DFT-PBE gives Mn2FeCo3Ni6 (space group Pmm2) (biaxially strained by +1.6% in the (001) plane) a maximum distance from Mn to its first-shell neighbors of 2.549 Å and a lattice strain perpendicular to the (001) planes of -1.746 %.

DFT-PBEsol predicts that NbMnIrNi (space group Pmm2) has a maximum distance from Mn to its first-shell neighbors of 2.745 Å.

DFT-PBEsol predicts that MnFe2Ni5 (space group C222) (biaxially strained by +3% in the (001) plane) has a maximum distance from Mn to its first-shell neighbors of 2.588 Å and a lattice strain perpendicular to the (001) planes of -1.741 %.

DFT-PBE gives MnPtNi2 (space group Pmmm) (-0.5% uniaxial strain along [001]) a maximum distance from Mn to its first-shell neighbors of 2.697 Å and a mean transverse normal strain of 0.160 %.